A W atom occupying a Hf lattice site (W_Hf) in ferroelectric orthorhombic HfO2 (charge +1, spin 1/2, about C1 symmetry, nucleus: O with 1 W at 2.06 Å and 3 Hf at 2.16 to 2.30 Å, 2.06 Å from the atom with the most spin) was studied in r2SCAN on HSE06 geometries (remark: the electron may be partly the host's own), where its quadrupolar coupling constant χ of oxygen-17 equals -2.08 MHz and its ∫(ρ↑ − ρ↓) dV over the atom's Voronoi cell equals 0.039 electrons.
Zn on Al's site next to a vacancy of O in alpha-Al2O3 (space group R-3c) (charge +2, spin 1/2, about C1 symmetry, nucleus: O with 3 Al at 1.87 to 2.02 Å and 1 Zn at 2.00 Å, with the most spin) was studied in r2SCAN on HSE06 geometries, where its quadrupolar coupling constant χ of oxygen-17 equals -3.97 MHz and its ∫(ρ↑ − ρ↓) dV over the atom's Voronoi cell equals 0.173 electrons.
Al on Zr's site next to interstitial H in monoclinic ZrO2 (space group P21/c) (charge +1, spin 1/2, about C1 symmetry, nucleus: O with 3 Zr at 2.14 to 2.23 Å, with the most spin) was studied in r2SCAN on HSE06 geometries (remark: a lower, rearranged state exists), where its quadrupolar coupling constant χ of oxygen-17 equals -10.9 MHz and its ∫(ρ↑ − ρ↓) dV over the atom's Voronoi cell equals 0.683 electrons.
The La–H complex (La_Hf–H_i) in zircon-type HfSiO4 (charge -1, spin 1/2, about C1 symmetry, nucleus: O with 1 Si at 1.64 Å and 2 Hf at 2.12 to 2.27 Å, 2.09 Å from the atom with the most spin) was studied in r2SCAN on HSE06 geometries (remark: this charge is never the stable one), where its quadrupolar coupling constant χ of oxygen-17 equals -2.60 MHz and its ∫(ρ↑ − ρ↓) dV over the atom's Voronoi cell equals 0.059 electrons.
A Be atom occupying a Ga lattice site (Be_Ga) in beta-Ga2O3 (space group C2/m, no. 12) (charge +1, spin 1, on the Ga site with 4 O at a mean 1.84 Å, about C1 symmetry, nucleus: O with 3 Ga at 1.87 to 1.99 Å, 4.65 Å from the atom with the most spin) was studied in r2SCAN on HSE06 geometries (remark: a lower, rearranged state exists), where its quadrupolar coupling constant χ of oxygen-17 equals 1.18 MHz and its ∫(ρ↑ − ρ↓) dV over the atom's Voronoi cell equals 0.236 electrons.
Within r2SCAN on HSE06 geometries, the La–Ti complex (La_Zr–Ti_Hf) in HfZrO4 (space group Pc, no. 7) (polar orthorhombic phase, Hf and Zr in alternate (001) planes, charge 0, spin 1/2, about C1 symmetry, nucleus: O with 1 O at 2.13 Å, 1 Hf at 2.14 Å, 2 Zr at 2.17 to 2.22 Å and 1 Ti at 2.59 Å, with the most spin) (remark: a lower, rearranged state exists) is found to have a quadrupolar coupling constant χ of oxygen-17 of -7.44 MHz and a ∫(ρ↑ − ρ↓) dV over the atom's Voronoi cell of 0.492 electrons.